Simulation summary

non-crystalline In-Zn oxide of metal composition In:Zn = 5:1, mean spectrum of 8 random O atoms, quenched structure 5, no defects, broadening of 1 eV, energy axis shifted so the ZnO peak matches experiment | r2SCAN with half a core hole (remark: such values missed their lab check; a learned potential made the glass) | O K-edge absorption onset at a cross section of 0.25 Mb: 531.23 eV | spectral centroid Ec of the oxygen K-edge absorption in the range 528 to 548 eV: 538.42 eV | O K-edge XANES peak energy (peak 1 of 2): 533.9 eV | O K-edge XAS peak position (peak 2 of 2): 539.3 eV
Ag (Fm-3m), free-standing (111) slab, 0.71 nm thick,, slab of 3 atomic layers, ordered Cl adlayer (6.9 atoms/nm²) on the top surface | r2SCAN | electronic density of states D(EF) per atom of the conducting material: 0.441 states/(eV atom)
shorted metal-ferroelectric-metal structure of Pca2_1 HfO2(001) with Ti-terminated TiN(111) as top and bottom electrodes, 8 cation planes thick, rock-salt TiN strained to fit the film, abrupt single-domain model, polarization counted from cubic fluorite, with 1/2 O removed for each outermost cation at its top interface, polarized toward the top interface | LDA on r2SCAN+rVV10 geometries (remark: not checked against measurements) | electric field in the film perpendicular to the interfaces (positive in the polarisation direction): -2.6 MV/cm
HfZrO4 (Pc), substitutional Au on the Hf site, polar orthorhombic phase, Hf and Zr in alternate (001) planes, charge -2, spin 1/2, about C1 symmetry, nucleus: O with 2 Zr at 2.13 to 2.19 Å, 1 Hf at 2.20 Å and 1 Au at 2.22 Å, 2.22 Å from the atom with the most spin | r2SCAN on HSE06 geometries (remark: in a test radical the isotropic part was over 25% off the all-electron value) | isotropic hyperfine parameter a for ¹⁷O: -65.3 MHz | ¹⁷O anisotropic hfi parameter (A∥ − a)/2: -15.0 MHz
Te-site-doped CdTe (F-43m) with 4.5×10²⁰ As atoms per cm³ (3.12% of that sublattice), periodic doping, neutral charge state, lattice vectors held at pristine r2SCAN+rVV10 values, SOC off | r2SCAN (remark: not checked against measurements) | change in VBM energy due to doping, with the host atom cores as reference: 0.075 eV | retained spectral weight at the valence band maximum (VBM): 95 % | projection of the VBM state onto As: 5.3 % | dopant-induced CB edge shift (host-core reference): 0.018 eV | band-unfolding weight of the CBM state: 100 % | As character of the CBM: 1.5 %
LiF(100) slab, ligand transfer F* + Zn(acac)2 → acac* + ZnF(acac), which hands acac to a top Li atom (originally bonded to 5 F), 1.18 nm^2 surface supercell | RPBE//r2SCAN+rVV10 (remark: not checked against measurements; crowded by its periodic images) | pre-reaction adsorption energy, negative for a bound state: 0.88 eV
bare Ir(111), reaction CoCp2 → Co(C5H5)* + C5H5* (dissociative adsorption), 1.02 nm² cell | r2SCAN+rVV10 (remark: this method missed its lab check on barriers; a higher saddle may lie on the way; the saddle covers only a later part of the step; the saddle may be that of another motion) | energy barrier measured from the adsorbed state: 0.58 eV | ΔETS with reactants at infinite separation as reference: -1.19 eV
monoclinic ZrO2 (P21/c), Hf on Zr's site next to Mg on Zr's site, charge 0, atom: Hf with 7 O at 2.05 to 2.26 Å, part of the defect | PBEsol ΔSCF on r2SCAN geometries (remark: such values missed their lab check, which had only other elements; the frozen core may make Hf's shifts 10 to 20% too large) | Hf 4f core-level binding energy shift relative to substitutional Hf on the Zr site in charge state 0: -0.12 eV
hydroxylated m-HfO2(-111) with 2.3 terminal and 2.3 bridging OH per nm², reaction O-H* + BBr3 → O-BBr2* + HBr (first ligand exchange), slab area 1.31 nm² per cell | r2SCAN+rVV10 | slab HOMO energy vs. vacuum before reaction: -7.02 eV | vacuum-aligned lowest empty level of the slab before the surface reaction: -2.18 eV | position of the slab's highest filled level on the vacuum scale following the reaction and release of any volatile product: -7.02 eV | vacuum-aligned lowest empty level of the slab after reaction and purge of any gaseous product: -2.22 eV
Si-Ge bond breaking by HF(aq) plus H3O⁺(aq) in SiGe modeled as a Si(GeH3)2(OH)-GeH3 cluster, 3 extra explicit H2O, [preassociated etchant] = 1 M, associative mechanism | ωB97M-V/SMD//B3LYP-D4 (remark: this method missed its lab check; in ωB97M-V/SMD it lies below a neighboring minimum, so is no barrier from that side) | Gibbs energy ΔG of transition state 3 (involving 2 hydrogen transfers) at 25 °C referenced to the reactants at infinite separation: 81.6 kJ mol⁻¹
diamond-cubic Ge (Fd-3m), Al on Ge's site next to In on Ge's site, net spin 0 μB at charge 0 and 1 μB at charge -1 | HSE06 (remark: the pair isn't bound at some charges) | E(0/−) - E_VBM: 0.13 eV | E_CBM - E(0/−): 0.66 eV
zinc-blende BP, interstitial W atom, neutral charge state | r2SCAN (remark: rough, as a distortion around the defect is nearly unstable; its structure depends on the supercell's size) | k_stretch(W–B) for the nearest B: 11.7 eV/Å² | W–B stretching force constant for the 2nd to 4th nearest B atoms: 10.0 eV/Å² | W–P bond-stretching stiffness for each of the 3 P atoms closest to W: 9.4 eV/Å² | radial spring constant between tungsten and the 4th to 6th closest phosphorus atoms: 9.1 eV/Å²